DFT results

Te2SO7 (Pmn2_1); HSE; calculated band gap 4.98 eV
Y12Co5Ga (Immm); r²SCAN; calculated band gap 0.00 eV